Relaxed structures from a DFT study of SiH2I adsorbed on Si-terminated Mo3Si(110) precovered with 8.9 Si per nm²

They can include metastable forms and reference structures, such as a clean host or a free molecule. Learned potentials proposed many of the starting structures, and made any amorphous part.

A slab (H2IMo48Si37), relaxed in rev-vdW-DF2 with the first 32 atoms held:
88
Lattice="11.9807 0 0 -3.9936 11.2955 0 0 0 25" pbc="T T F"
Si 5.99 0 6
Si 9.984 1.412 6
Si 1.997 2.824 6
Si 5.99 4.236 6
Si -1.997 5.648 6
Si 1.997 7.06 6
Si 5.99 8.472 6
Si -1.997 9.884 6
Mo 0.499 0.706 6.865
Mo 3.494 0.706 6.865
Mo -0.499 3.53 6.865
Mo 8.486 3.53 6.865
Mo 4.493 6.354 6.865
Mo 7.488 6.354 6.865
Mo 0.499 9.178 6.865
Mo 3.494 9.178 6.865
Mo 7.987 0.706 7.729
Mo 5.99 2.118 7.729
Mo 3.994 3.53 7.729
Mo 1.997 4.942 7.729
Mo 0 6.354 7.729
Mo -1.997 7.766 7.729
Mo 7.987 9.178 7.729
Mo 5.99 10.589 7.729
Mo 1.498 2.118 8.594
Mo 10.483 2.118 8.594
Mo 6.489 4.942 8.594
Mo 9.485 4.942 8.594
Mo 2.496 7.766 8.594
Mo 5.491 7.766 8.594
Mo -1.498 10.589 8.594
Mo 1.498 10.589 8.594
Si 3.991 1.407 9.45
Si 7.982 2.827 9.447
Si 7.983 7.064 9.431
Si 0.012 8.476 9.438
Si 3.982 9.877 9.438
Si -3.988 11.289 9.429
Si 0.004 4.233 9.452
Si 3.993 5.658 9.454
Mo 9.445 0.663 10.301
Mo 6.494 0.768 10.328
Mo 5.438 3.488 10.303
Mo 2.547 3.594 10.301
Mo 1.5 6.29 10.341
Mo -1.451 6.395 10.305
Mo -2.528 9.135 10.306
Mo 6.522 9.219 10.306
Mo 2.01 0.715 11.123
Mo -0.025 2.087 11.124
Mo 8.001 4.969 11.121
Mo 5.974 6.339 11.126
Mo 9.979 3.53 11.159
Mo 3.999 7.754 11.171
Mo 1.998 9.177 11.171
Mo -0.007 10.594 11.162
Mo 7.632 2.202 12.11
Mo 0.345 4.854 12.124
Mo 8.437 7.65 12.089
Mo -0.411 7.877 12.075
Mo 4.409 10.48 12.069
Mo 7.543 10.706 12.096
Mo 4.418 2.05 12.218
Mo 3.558 5.01 12.309
Si 1.967 2.914 12.644
Si 5.992 4.113 12.687
Si 6.081 0.142 12.803
Si 9.955 1.335 12.778
Si -1.982 5.718 12.777
Si 1.901 6.922 12.815
Si 6.11 8.61 12.763
Si -2.102 9.758 12.764
Si 0.859 0.901 13.641
Si 7.149 6.141 13.635
Si 3.252 8.842 13.645
Si 3.289 0.327 13.673
Si -0.464 3.043 13.692
Si 8.421 3.999 13.709
Si 4.767 6.785 13.669
Si 0.718 9.535 13.65
H 3.474 4.809 14.133
Si 8.004 0.771 14.302
Si -0.047 6.308 14.304
Si -2.052 7.764 14.295
Si 6.02 10.607 14.305
Si 3.939 3.189 14.398
H 2.746 2.982 15.293
I 5.636 3.623 16.239

A slab (H2IMo48Si37), relaxed in rev-vdW-DF2 with the first 32 atoms held:
88
Lattice="11.9807 0 0 -3.9936 11.2955 0 0 0 25" pbc="T T F"
Si 5.99 0 6
Si 9.984 1.412 6
Si 1.997 2.824 6
Si 5.99 4.236 6
Si -1.997 5.648 6
Si 1.997 7.06 6
Si 5.99 8.472 6
Si -1.997 9.884 6
Mo 0.499 0.706 6.865
Mo 3.494 0.706 6.865
Mo -0.499 3.53 6.865
Mo 8.486 3.53 6.865
Mo 4.493 6.354 6.865
Mo 7.488 6.354 6.865
Mo 0.499 9.178 6.865
Mo 3.494 9.178 6.865
Mo 7.987 0.706 7.729
Mo 5.99 2.118 7.729
Mo 3.994 3.53 7.729
Mo 1.997 4.942 7.729
Mo 0 6.354 7.729
Mo -1.997 7.766 7.729
Mo 7.987 9.178 7.729
Mo 5.99 10.589 7.729
Mo 1.498 2.118 8.594
Mo 10.483 2.118 8.594
Mo 6.489 4.942 8.594
Mo 9.485 4.942 8.594
Mo 2.496 7.766 8.594
Mo 5.491 7.766 8.594
Mo -1.498 10.589 8.594
Mo 1.498 10.589 8.594
Si 0.008 0 9.442
Si 3.996 1.405 9.439
Si 7.997 2.822 9.45
Si 3.987 5.655 9.438
Si 7.984 7.06 9.437
Si 0.003 8.478 9.438
Si 3.995 9.879 9.431
Si -0.014 4.233 9.452
Mo 9.465 0.664 10.319
Mo 6.532 0.75 10.316
Mo 5.468 3.473 10.286
Mo 2.507 3.59 10.295
Mo 1.451 6.308 10.316
Mo -1.471 6.399 10.323
Mo -2.527 9.132 10.321
Mo 6.536 9.217 10.314
Mo 2.018 0.733 11.13
Mo 0.002 2.115 11.149
Mo 7.979 4.941 11.137
Mo 5.97 6.326 11.123
Mo 3.999 7.757 11.139
Mo 9.979 3.524 11.17
Mo 2.001 9.184 11.162
Mo 0.001 10.603 11.152
Mo 4.475 2.048 12.068
Mo 7.63 2.174 12.133
Mo 3.527 5.006 12.07
Mo 8.418 7.628 12.119
Mo -0.416 7.92 12.107
Mo 4.421 10.454 12.074
Mo 7.555 10.712 12.116
Mo 0.343 4.883 12.157
Si 2.093 2.95 12.744
Si 5.905 4.104 12.733
Si 1.952 6.934 12.738
Si 6.077 0.133 12.777
Si 9.974 1.341 12.799
Si 9.945 5.687 12.781
Si 6.076 8.562 12.765
Si -2.093 9.793 12.777
Si 0.887 0.934 13.634
Si 7.074 6.125 13.639
Si 4.645 6.637 13.648
Si 3.264 8.812 13.649
Si 3.319 0.453 13.65
Si -0.425 3.052 13.71
Si 8.4 3.991 13.701
Si 0.746 9.57 13.657
Si -0.096 6.402 14.151
Si 8.044 0.679 14.297
Si -2.164 7.754 14.288
Si 6.077 10.559 14.29
Si 0.678 6.405 16.357
I 2.646 4.913 16.526
H 1.075 7.781 16.78
H -0.365 5.857 17.27

A slab (H2IMo48Si37), relaxed in rev-vdW-DF2 with the first 32 atoms held:
88
Lattice="11.9807 0 0 -3.9936 11.2955 0 0 0 25" pbc="T T F"
Si 5.99 0 6
Si 9.984 1.412 6
Si 1.997 2.824 6
Si 5.99 4.236 6
Si -1.997 5.648 6
Si 1.997 7.06 6
Si 5.99 8.472 6
Si -1.997 9.884 6
Mo 0.499 0.706 6.865
Mo 3.494 0.706 6.865
Mo -0.499 3.53 6.865
Mo 8.486 3.53 6.865
Mo 4.493 6.354 6.865
Mo 7.488 6.354 6.865
Mo 0.499 9.178 6.865
Mo 3.494 9.178 6.865
Mo 7.987 0.706 7.729
Mo 5.99 2.118 7.729
Mo 3.994 3.53 7.729
Mo 1.997 4.942 7.729
Mo 0 6.354 7.729
Mo -1.997 7.766 7.729
Mo 7.987 9.178 7.729
Mo 5.99 10.589 7.729
Mo 1.498 2.118 8.594
Mo 10.483 2.118 8.594
Mo 6.489 4.942 8.594
Mo 9.485 4.942 8.594
Mo 2.496 7.766 8.594
Mo 5.491 7.766 8.594
Mo -1.498 10.589 8.594
Mo 1.498 10.589 8.594
Si 3.991 1.406 9.449
Si 7.983 7.063 9.432
Si 0.013 8.475 9.437
Si 3.982 9.878 9.439
Si -3.99 11.289 9.426
Si 7.982 2.828 9.451
Si 0.005 4.234 9.451
Si 3.994 5.656 9.454
Mo 9.442 0.664 10.303
Mo 6.491 0.769 10.333
Mo 5.435 3.482 10.301
Mo 2.547 3.589 10.304
Mo 1.502 6.289 10.341
Mo -1.451 6.393 10.305
Mo -2.529 9.134 10.304
Mo 6.522 9.218 10.305
Mo 2.008 0.714 11.116
Mo -0.021 2.086 11.119
Mo 8.006 4.971 11.126
Mo 5.976 6.344 11.128
Mo 9.983 3.527 11.162
Mo 3.998 7.757 11.168
Mo 1.997 9.177 11.17
Mo -0.008 10.594 11.162
Mo 7.63 2.202 12.123
Mo 0.352 4.847 12.122
Mo 8.443 7.652 12.094
Mo -0.407 7.873 12.072
Mo 4.406 10.482 12.073
Mo 7.543 10.706 12.089
Mo 4.41 2.052 12.23
Mo 3.563 5.014 12.307
Si 1.979 2.914 12.664
Si 5.999 4.128 12.665
Si 6.071 0.141 12.805
Si 9.96 1.338 12.777
Si -1.97 5.721 12.78
Si 1.901 6.919 12.816
Si 6.113 8.615 12.765
Si -2.096 9.761 12.757
Si 0.857 0.893 13.64
Si 7.147 6.147 13.634
Si 3.244 8.845 13.643
Si 3.272 0.336 13.681
Si -0.439 3.037 13.705
Si 8.44 4.01 13.694
Si 4.76 6.798 13.663
Si 0.707 9.539 13.652
H 3.472 4.825 14.12
Si 8.017 0.747 14.3
Si -0.03 6.288 14.311
Si -2.029 7.764 14.297
Si 6.043 10.61 14.305
Si 4.162 3.292 14.401
H 5.302 3.735 15.279
I 2.462 3.024 16.292

A slab (H2IMo48Si37), relaxed in rev-vdW-DF2 with the first 32 atoms held:
88
Lattice="11.9807 0 0 -3.9936 11.2955 0 0 0 25" pbc="T T F"
Si 5.99 0 6
Si 9.984 1.412 6
Si 1.997 2.824 6
Si 5.99 4.236 6
Si -1.997 5.648 6
Si 1.997 7.06 6
Si 5.99 8.472 6
Si -1.997 9.884 6
Mo 0.499 0.706 6.865
Mo 3.494 0.706 6.865
Mo -0.499 3.53 6.865
Mo 8.486 3.53 6.865
Mo 4.493 6.354 6.865
Mo 7.488 6.354 6.865
Mo 0.499 9.178 6.865
Mo 3.494 9.178 6.865
Mo 7.987 0.706 7.729
Mo 5.99 2.118 7.729
Mo 3.994 3.53 7.729
Mo 1.997 4.942 7.729
Mo 0 6.354 7.729
Mo -1.997 7.766 7.729
Mo 7.987 9.178 7.729
Mo 5.99 10.589 7.729
Mo 1.498 2.118 8.594
Mo 10.483 2.118 8.594
Mo 6.489 4.942 8.594
Mo 9.485 4.942 8.594
Mo 2.496 7.766 8.594
Mo 5.491 7.766 8.594
Mo -1.498 10.589 8.594
Mo 1.498 10.589 8.594
Si 0.009 -0.001 9.442
Si 3.995 1.405 9.439
Si 7.997 2.823 9.45
Si 3.987 5.655 9.44
Si 7.984 7.061 9.438
Si 0.003 8.478 9.437
Si 3.996 9.878 9.431
Si -0.014 4.234 9.453
Mo 6.533 0.749 10.316
Mo 9.466 0.664 10.318
Mo 5.467 3.473 10.287
Mo 2.506 3.59 10.297
Mo 1.451 6.306 10.312
Mo -1.471 6.398 10.322
Mo -2.528 9.133 10.322
Mo 6.536 9.216 10.315
Mo 2.018 0.735 11.132
Mo 0.003 2.117 11.143
Mo 7.98 4.939 11.138
Mo 5.971 6.323 11.127
Mo 3.999 7.756 11.141
Mo 9.98 3.522 11.165
Mo 2.001 9.187 11.162
Mo 0 10.604 11.15
Mo 4.478 2.044 12.069
Mo 7.632 2.172 12.132
Mo 3.525 5.003 12.073
Mo 8.42 7.625 12.121
Mo -0.419 7.923 12.1
Mo 4.423 10.453 12.074
Mo 7.556 10.714 12.114
Mo 0.34 4.889 12.167
Si 2.093 2.951 12.745
Si 5.907 4.1 12.733
Si 1.952 6.938 12.725
Si 6.077 0.131 12.777
Si 9.978 1.345 12.8
Si 9.948 5.683 12.782
Si 6.079 8.561 12.767
Si -2.093 9.793 12.782
Si 3.312 0.451 13.65
Si 0.875 0.946 13.635
Si 7.079 6.121 13.639
Si 4.648 6.63 13.65
Si 3.268 8.811 13.646
Si -0.436 3.063 13.713
Si 8.407 3.987 13.7
Si 0.758 9.558 13.659
Si -0.096 6.439 14.159
Si 8.048 0.678 14.297
Si -2.169 7.742 14.291
Si 6.082 10.557 14.29
H 2.384 6.197 16.179
Si 0.899 6.34 16.268
H 0.518 7.479 17.15
I 0.02 4.248 17.26
